Simulation summary

compound & space group & case & method & remark & result \\
\hline
WSi2 (tungsten disilicide) & I4/mmm, no. 139 & Rh_W & r²SCAN & - & Rh Bader charge -0.73 e; Rh site moment, m(Rh) 0 μB; defect relaxation volume -0.3 Å^3; minimum Rh-Si distance 2.62 angstrom; minimum Rh-W distance 3.22 angstrom \\
rhodium interstitial in hydrogenated SiCN glass, 21 at.% hydrogen & - & charge +1, mean over cells' lowest sites & r²SCAN & the glass is a bond-switching model; the guest binds to a flaw of the glass in some cells & net Bader charge of Rh -0.10 e; N↑ − N↓ 1 μB \\
rhodium interstitial in amorphous Ta2O5 & - & charge -1, mean over cells' lowest sites & r²SCAN & a learned potential made the glass & net Bader charge of Rh -0.05 e; N↑ − N↓ 0.0 μB \\
rhodium interstitial in amorphous Ge2As3Se5 & - & charge -1, mean over cells' lowest sites & r²SCAN & a learned potential made the glass; the guest binds to a flaw of the glass in some cells & net Bader charge of Rh 0.06 e; N↑ − N↓ 0.0 μB \\
rhodium interstitial in amorphous La2O3 & - & charge +3, mean over cells' lowest sites & r²SCAN & a learned potential made the glass & net Bader charge of Rh 1.09 e; N↑ − N↓ 1.3 μB \\
pristine rhodium (111) substrate & - & surface Rh atom (bonded to 9 Rh, and to Cl of the adsorbate; level with the adsorbate-free surface's top heavy atom; one of 4 alike) beside the adsorbed product of the step WCl5 → WCl4* + Cl*, coverage 1.01 per nm² & r2SCAN on r2SCAN+rVV10 geometries & the product may have lower forms & initial-state Bader charge of Rh (no core hole) 0.09 e; final-state Bader charge of Rh, including the core-hole charge -0.04 e; highest minus lowest initial-state Rh 3d5/2 core-level shift (CLS) among like atoms 0.12 eV \\
4H-silicon carbide & P63mc, no. 186 & Rh_i, 4H polytype, charge +3, atom: Rh with 6 C at 2.16 to 2.20 Å and 6 Si at 2.18 to 2.67 Å, part of the defect & r²SCAN & - & ground-state partial charge on rhodium from Bader analysis 0.06 e \\
rhodium interstitial in amorphous Al2SiO5 & - & charge +3, mean over cells' lowest sites & r²SCAN & a learned potential made the glass & net Bader charge of Rh 1.36 e; N↑ − N↓ 0.0 μB \\
HfC (hafnium carbide) & Fm-3m, no. 225 & rhodium diffusion by exchange with a vacancy, on C's site, paired with a vacancy of C & r²SCAN & - & Bader charge on Rh at the saddle point -1.16 e; transition-state rhodium magnetic moment 0 μB; defect relaxation volume in the saddle-point configuration 20.5 Å^3; shortest Rh–C separation in the transition-state geometry 2.07 angstrom; shortest Rh–Hf separation in the transition-state geometry 2.47 angstrom \\
TiB2 (titanium diboride) & P6/mmm, no. 191 & Rh_Ti & r²SCAN & - & Rh Bader charge 0.10 e; Rh site moment, m(Rh) 0 μB; defect relaxation volume 1.1 Å^3; minimum Rh-B distance 2.40 angstrom; minimum Rh-Ti distance 3.03 angstrom \\
rhodium interstitial in amorphous ZrO2 & - & charge +2, mean over cells' lowest sites & r²SCAN & a learned potential made the glass & net Bader charge of Rh 1.00 e; N↑ − N↓ 1 μB \\
TaN (tantalum nitride) & P-6m2, no. 187 & rhodium diffusion by exchange with a vacancy, on Ta's site, paired with a vacancy of Ta & r²SCAN & - & Bader charge on Rh at the saddle point 0.26 e; transition-state rhodium magnetic moment 0 μB; defect relaxation volume in the saddle-point configuration -0.8 Å^3; shortest Rh–N separation in the transition-state geometry 2.18 angstrom; shortest Rh–Ta separation in the transition-state geometry 2.65 angstrom \\